Computed values

With r²SCAN, we obtain for NbRhPt3 (#63) a colour CIELAB (L*) of 84, a colour CIELAB (a*) of -1, a colour CIELAB (b*) of -1 and a colour CIELAB (C*) of 1.
Calculations on CuGaRhO4 (#74) with r²SCAN yield a magnetisation of 0.16 T and a spin polarisation at Fermi level of -100 %.